ωB97X-D3(BJ) run on formation of SiBr3 and SiH3Br from SiBr4 and SiH3 via gas-phase abstraction finished: Si-Br distance (reacting bond in the first reactant) = 2.18 Å, Si-Br Mayer bond order (reacting bond in the first reactant) = 1.26, Hirshfeld charge on the Si in the first reactant = 0.25 e
B3LYP-D4/C-PCM run on second transition state in the aqueous cleavage of the Si-Br bond of Si(SiH3)3-Br (a cluster model of silicon after a halogen's etch) by water, 3 further explicit waters, in pure water, associative path; at this point: Si-Br breaks and H transfer finished: Si-Br distance (bond to the leaving group) = 3.057 Å, magnitude of the imaginary frequency = 326 cm-1
ωB97X-D3(BJ) run on transition state for the gas-phase ligand-exchange reaction SiBr4 + Al(CH3)2Cl → SiBr3Cl + Al(CH3)2Br, reaction path with 2S+1 = 1 finished: Si-Br distance (breaking bond) = 2.48 Å, Si-Br Mayer bond order (breaking bond) = 0.71, Al-Cl distance (breaking bond) = 2.31 Å, Al-Cl Mayer bond order (breaking bond) = 0.60, Si-Cl distance (forming bond) = 2.30 Å, Si-Cl Mayer bond order (forming bond) = 0.73
B3LYP-D4/C-PCM run on second transition state in the aqueous cleavage of the Si-Br bond of SiH2(SiH3)-Br (a cluster model of silicon after a halogen's etch) by water (helped by HF), 3 further explicit waters, etchant at 1 mol/L, associative path; at this point: Si-Br breaks and 2 H transfers finished: Si-Br distance (bond to the leaving group) = 2.958 Å, magnitude of the imaginary frequency = 441 cm-1
B3LYP-D4/C-PCM run on the second transition state in the aqueous cleavage of the Si-Br bond of SiH(SiH3)2-Br (a cluster model of silicon after a halogen's etch) by HF2⁻, 3 further explicit waters, etchant at 1 mol/L, associative path; at this point: Si-Br breaks finished: Si-Br distance (bond to the leaving group) = 2.572 Å, magnitude of the imaginary frequency = 74 cm-1
ωB97X-D3(BJ) run on post-reaction complex for the gas-phase ligand metathesis WBr5 + Si2H6 → WHBr4 + SiH3SiH2Br, spin multiplicity 2 finished: Si-Br distance (bond that the reaction forms) = 2.27 Å, Si-Br Mayer bond order (bond that the reaction forms) = 0.98
B3LYP-D4/C-PCM run on the intermediate in the aqueous cleavage of the Si-Br bond of Si(SiH3)3-Br (a cluster model of silicon after a halogen's etch) by HF, 3 further explicit waters, etchant at 1 mol/L, associative path; at this point: adduct finished: Si-Br distance (bond to the leaving group) = 2.884 Å, Si-F distance (new bond) = 1.744 Å, angle between the new bond and the bond to the leaving group = 179 degrees
B3LYP-D4/C-PCM run on second transition state in the aqueous cleavage of the Si-Br bond of SiH3-Br by water (helped by HF), 3 further explicit waters, etchant at 1 mol/L, associative path; at this point: Si-Br breaks and 2 H transfers finished: Si-Br distance (bond to the leaving group) = 2.922 Å, magnitude of the imaginary frequency = 388 cm-1
B3LYP-D4/C-PCM run on transition state in the aqueous cleavage of the Si-Br bond of SiH(SiH3)2-Br (a cluster model of silicon after a halogen's etch) by HF, 3 further explicit waters, etchant at 1 mol/L, direct path with no adduct; at this point: Si-F forms, Si-Br breaks and 2 H transfers finished: Si-Br distance (bond to the leaving group) = 2.403 Å, magnitude of the imaginary frequency = 165 cm-1, Si-F distance (forming bond) = 2.351 Å, angle between the forming bond and the bond to the leaving group = 176 degrees
B3LYP-D4/C-PCM run on second transition state in the aqueous cleavage of the Si-Br bond of Si(SiH3)3-Br (a cluster model of silicon after a halogen's etch) by water (helped by H3PO4), 3 further explicit waters, etchant at 1 mol/L, associative path; at this point: Si-Br breaks and 2 H transfers finished: Si-Br distance (bond to the leaving group) = 3.061 Å, magnitude of the imaginary frequency = 589 cm-1
ωB97X-D3(BJ) run on gaseous SiBrI2⁺, singlet, cation of: bromodiiodosilyl radical finished: Si-Br distance = 2.116 Å, Si-I distance (center to ligand) = 2.308 Å, Br-Si-I angle = 119 degrees, I-Si-I angle = 122 degrees
B3LYP-D4/C-PCM run on second transition state in the aqueous cleavage of the Si-Br bond of Si(SiH3)3-Br (a cluster model of silicon after a halogen's etch) by HO2⁻ (keeping its O-O bond), 3 further explicit waters, etchant at 1 mol/L, associative path; at this point: Si-Br breaks and H transfer finished: Si-Br distance (bond to the leaving group) = 3.070 Å, magnitude of the imaginary frequency = 346 cm-1
ωB97X-D3(BJ) run on intermediate in the gas-phase ligand-exchange reaction SiBr4 + AlH3 → SiHBr3 + AlH2Br, 2S+1 = 1, both reactant-side and product-side bonds present finished: Si-Br distance (bond that the reaction breaks) = 2.36 Å, Si-Br Mayer bond order (bond that the reaction breaks) = 0.82, Al-H distance (bond that the reaction breaks) = 1.67 Å, Al-H Mayer bond order (bond that the reaction breaks) = 0.45, Si-H distance (bond that the reaction forms) = 1.67 Å, Si-H Mayer bond order (bond that the reaction forms) = 0.48
B3LYP-D4/C-PCM run on second transition state in the aqueous cleavage of the Si-Br bond of SiH2(SiH3)-Br (a cluster model of silicon after a halogen's etch) by acid hydrolysis with H3O⁺, 3 further explicit waters, etchant at 1 mol/L, associative path; at this point: Si-Br breaks and H transfer finished: Si-Br distance (bond to the leaving group) = 3.037 Å, magnitude of the imaginary frequency = 471 cm-1
B3LYP-D4/C-PCM run on water-solvated SiH3-Br, reactant, before attack at the bond written as a dash finished: Si-Br distance (bond to the leaving group) = 2.266 Å
B3LYP-D4/C-PCM run on the intermediate in the aqueous cleavage of the Si-Br bond of Si(SiH3)3-Br (a cluster model of silicon after a halogen's etch) by acid hydrolysis with H3O⁺, 3 further explicit waters, etchant at 1 mol/L, associative path; at this point: adduct finished: Si-Br distance (bond to the leaving group) = 2.715 Å, Si-O distance (new bond) = 1.952 Å, angle between the new bond and the bond to the leaving group = 178 degrees
PBE0-D3(BJ) run on gaseous SiBr4 finished: Si-Br distance = 2.19 Å
ωB97X-D3(BJ) run on gaseous SiBr2⁻, doublet, anion of: dibromosilylene finished: Si-Br distance (center to ligand) = 2.378 Å, Br-Si-Br angle = 98 degrees
B3LYP-D4/C-PCM run on second transition state in the aqueous cleavage of the Si-Br bond of Si(SiH3)3-Br (a cluster model of silicon after a halogen's etch) by water (helped by NH4⁺), 3 further explicit waters, etchant at 1 mol/L, associative path; at this point: Si-Br breaks and H transfer finished: Si-Br distance (bond to the leaving group) = 2.942 Å, magnitude of the imaginary frequency = 187 cm-1
ωB97X-D3(BJ) run on gaseous SiBr(NMe2)2⁺, singlet, cation of: bromobis(dimethylamido)silicon finished: Si-Br distance = 2.131 Å, Si-N distance (center to ligand) = 1.649 Å, Br-Si-N angle = 118 degrees, N-Si-N angle = 124 degrees
B3LYP-D4/C-PCM run on second transition state in the aqueous cleavage of the Si-Br bond of SiH(SiH3)2-Br (a cluster model of silicon after a halogen's etch) by water, 3 further explicit waters, in pure water, associative path; at this point: Si-Br breaks and H transfer finished: Si-Br distance (bond to the leaving group) = 2.906 Å, magnitude of the imaginary frequency = 489 cm-1